DFT results

Formula & Symmetry & System & Method & Remark & Result \\
\hline
alpha-gallium mononitride & - & substitutional Fe on the Ga site complexed with a Ga vacancy defect, charge -3, spin 5/2, about C1 symmetry, nucleus: Ga with 4 N at 1.92 to 1.96 Å, 3.2 Å from the atom with the most spin, the higher in isotropic coupling's size of 2 such & PBEsol on HSE06 geometries & the isotropic part lacks core polarization & A$_{iso}$(⁶⁹Ga) 12.2 MHz; Ga-69 dipolar hyperfine constant A$_{dip}$ (A∥ = A$_{iso}$ + 2A_dip) 0.91 MHz \\
4H-SiC & P63mc & Cr on C's site, 4H polytype, quasi-cubic (k) C site, charge +1, 3 unpaired electrons, Cr relaxed off the site, like an interstitial beside a vacancy, no free-carrier scattering, averaged over directions & r2SCAN + T-matrix and Boltzmann transport & this method missed its lab check on dopants that give free carriers; the defect's scattering is probably a little low; leaves out scattering by the defect's spin or reorientation; rough, as it's largely extrapolated to long waves & lattice thermal conductivity κ$_L$ (300 K, 1e21 defects/cm³) 61.5 W m⁻¹ K⁻¹ \\
gaseous arsenic trichloride (AsCl3) & - & As atom (bonded to 3 Cl), isolated molecule & r2SCAN+rVV10 & - & bond length d(As-Cl) 2.18 Å \\
O(2×2)/Ru(0001) surface with hcp-site O at 1/4 ML coverage & - & C atom (bonded to 3 H and Si; C-Si 1.87 Å; one of 3 alike) of intact adsorbed SiMe4, coverage 0.99 per nm² & RPBE ΔSCF on r2SCAN+rVV10 geometries & its lab check passed, but had no case like this; the hole is probably overscreened in this small cell & Fermi-referenced C 1s XPS binding energy calibrated to a single measured peak 283.95 eV \\
lone Al adatom at a step of Mo(110) whose edge runs along a close-packed row & - & - & transition-state theory on RPBE with r2SCAN+rVV10's prefactor & the same calculation in r2SCAN+rVV10 missed its lab check on barriers & terrace site-to-site jump frequency per path at 25 °C 92000 s⁻¹; terrace site-to-site jump frequency per path at 100 °C 3.2e+06 s⁻¹; terrace site-to-site jump frequency per path at 250 °C 1.8e+08 s⁻¹; terrace site-to-site jump frequency per path at 400 °C 1.7e+09 s⁻¹ \\
SiOCH model surface of methylated a-SiO$_2$ (2.8 Si-CH$_3$/nm², 1.4 OH/nm²) & - & H2O adsorbed on a full inhibitor layer of acetic acid (bound by AcOH + OH* → C2H3O2* + H2O; 0.7 per nm²), 1.45 nm² cell & ωB97M-V//r2SCAN+rVV10 & r2SCAN+rVV10 missed its lab check on layers' densities and losses; one patch of a glass that a learned potential made; the slab may have a lower form & molecular ΔE$_{ads}$ (negative for binding) -0.49 eV \\
O vacancy occupied by a single H atom in a-InGaZnO$_4$ & - & mean over 3 sites with 1 Ga + 2 Zn around the site & HSE06 & a learned potential made the glass; not checked against measurements; the RPA puts such levels lower in energy; leaves out sites that trap nothing; some of its traps are shallow in r2SCAN, and may ionise in a larger cell & (-1/+1) CTL below the CBM -0.87 eV; E$_C$ − ε(+1/-1) after any downhill hop in each charge state -0.87 eV \\
TiSi2 & Fddd & Ga on Ti's site & r²SCAN & - & QTAIM atomic charge q(Ga) 0.24 e; atomic magnetic moment of gallium 0.0 Bohr magnetons; Ω$_{rel}$ 3.5 Å3; nearest Ga–Si separation 2.63 Å; nearest Ga–Ti separation 3.18 Å \\